Computed values

diamond-cubic germanium in No. 227, F at an interstitial site neighboring O at an interstitial site, defect charge +1, Cs point symmetry, lattice constants taken from experiment
functional: DFT-r2SCAN
average distance between the defect O and its 2 neighbouring Ge atoms in a supercell of 64 lattice sites sampled at a single k-point: 1.795 Å
shortest F–Ge bond length at the defect (64-site supercell, single k-point): 1.883 Å
total magnetic moment (spin contribution): 0 μ_B